Computed values

* AlBN2 (P3m1, trigonal), shear strain of +2.25% between the [1-100] and [11-20] directions: DFT-PBE mean distance to the nearest neighbour 1.640 Å, shortest distance from B to its first shell of neighbours 1.523 Å, longest distance from B to its first shell of neighbours 1.523 Å